Computed values

According to PET-OMAD-S (machine-learned potential), ordered Ga0.4Al0.6As (C2) has a B0 of 66 GPa. According to HSE06 hybrid DFT, ordered Si0.5Ge0.125Sn0.375 (Cm) (-1% uniaxial strain along [100]) has a calculated smallest valence-to-conduction band gap at the same k-point of 0.326 eV.